* transition state of the gas-phase protolysis MoH2Cp2 + CH3CH(CH3)OH → MoH(CH3CH(CH3)O)Cp2 + H2, singlet path: ωB97X-D3(BJ) imaginary frequency ν‡ (absolute value) 1228 cm⁻¹, Mo–H bond length (additional bond between the reactants) 2.42 Å, bond order (Mayer) of the additional Mo···H bonding interaction between the reactants 0.14, net charge of the first reactant fragment from Hirshfeld population analysis 0.32 e
* the transition state of the gas-phase reaction MoCp2 + B(OH)(OSiH3)2 → MoH(OB(OSiH3)2)Cp2, triplet path; second reactant: a molecular model of boron's hydroxyl; surface modeled: silica: ωB97X-D3(BJ) imaginary frequency ν‡ (absolute value) 803 cm⁻¹, net charge of the first reactant fragment from Hirshfeld population analysis 0.55 e, spin density summed over the first reactant's atoms 1.88
* the first transition state in the aqueous cleavage of the Ga-O bond of Ga(OH)2(H2O)-OSn(OH)3 (a cluster model of an oxide of In, Ga, Zn or Sn, such as IGZO or ITO) by H2O2 (keeping its O-O bond), 3 further explicit waters, etchant at 1 mol/L, a path on which the metal first binds the new group; at this point: Ga-O forms and H transfer: B3LYP-D4/C-PCM imaginary frequency (absolute value) 360 cm⁻¹, length of the partially formed Ga-O bond 2.121 Å
* first-order saddle point on the gas-phase ligand-exchange pathway from NiCl2 + SiH2Cl2 to NiHCl + SiHCl3, triplet path, step 1 of 2: ωB97X-V imaginary frequency ν‡ (absolute value) 59 cm⁻¹, Ni–Cl bond length (additional bond between the reactants) 2.44 Å, bond order (Mayer) of the additional Ni···Cl bonding interaction between the reactants 0.39, Ni–Si bond length (additional bond between the reactants) 2.52 Å, bond order (Mayer) of the additional Ni···Si bonding interaction between the reactants 0.29, net charge of the first reactant fragment from Hirshfeld population analysis -0.05 e
* the transition state of the gas-phase protolysis WH2Cp2 + CH3C(O)OH → WH2(CH3C(O)O)Cp + CpH, singlet path: ωB97X-D3(BJ) imaginary frequency ν‡ (absolute value) 256 cm⁻¹, W–H bond length (additional bond between the reactants) 2.33 Å, bond order (Mayer) of the additional W···H bonding interaction between the reactants 0.14, net charge of the first reactant fragment from Hirshfeld population analysis 0.50 e
* proton-transfer transition state of the gas-phase ligand exchange MoF6 + CH3C(O)OH → Mo(CH3C(O)O)F5 + HF, singlet path: ωB97X-D3(BJ) imaginary frequency ν‡ (absolute value) 80 cm⁻¹, net charge of the first reactant fragment from Hirshfeld population analysis -0.10 e
* transition state of the gas-phase abstraction Ir(Me-amd)(CO)2 + CH3 → Ir(CH3NC(CH2)NCH3)(CO)2 + CH4, doublet path; Me-amd: N,N'-dimethylacetamidinate: ωB97X-D3(BJ) imaginary frequency ν‡ (absolute value) 1708 cm⁻¹, net charge of the first reactant fragment from Hirshfeld population analysis -0.03 e, spin density summed over the first reactant's atoms 0.46
* gas-phase TS for protolytic formation of MoO(CH3S)Cl3 from MoOCl4 and CH3SH with release of HCl, singlet path: ωB97X-D3(BJ) imaginary frequency ν‡ (absolute value) 666 cm⁻¹, net charge of the first reactant fragment from Hirshfeld population analysis -0.09 e
* gas-phase TS for protolytic formation of MoCl4F2 from MoCl3F3 and HCl with release of HF, singlet path: ωB97X-D3(BJ) imaginary frequency ν‡ (absolute value) 486 cm⁻¹, net charge of the first reactant fragment from Hirshfeld population analysis 0.04 e
* gas-phase TS for protolytic formation of MoO2(PH2)Cl from MoO2Cl2 and PH3 with release of HCl, singlet path: ωB97X-D3(BJ) imaginary frequency ν‡ (absolute value) 762 cm⁻¹, net charge of the first reactant fragment from Hirshfeld population analysis -0.13 e